Simulation summary

* a free-standing (101) film of 6 cation layers cut from tetragonal (P42/nmc) HfO2, indexed on a 3.6 × 3.6 × 5.2 Å cell, bare, doped with 1 Nb for Hf and 1 N for O per 45 Å² cell, dopants in the second cation layer: r2SCAN+rVV10 (remark: not checked against measurements; the doped film is only metastable) site-averaged niobium effective coordination number 4.4, mean Nb–ligand bond length 1.951 angstrom, average net Bader charge per Nb atom 2.73 e, mean number of cations bound to N 4, mean N–ligand bond length 2.150 angstrom, average net Bader charge per N atom -1.54 e